* WMoS2Te2 in P3m1: PBE+D3(BJ) highest zone-center phonon frequency of the computed cell 414.0 1/cm